Computed values

CH$_2$ on Ru(0001) with every fcc hollow filled by H, associative (non-dissociative) adsorption at 0.99 nm⁻²
functional: r²SCAN+rVV10
remark: a bond of the surface opens
length of the shortest adsorbate-to-surface C-Ru bond: 2.32 Å
length of the shortest adsorbate-to-surface C-H bond: 1.10 Å
largest Δr(C–H) upon adsorption: 0.026 Å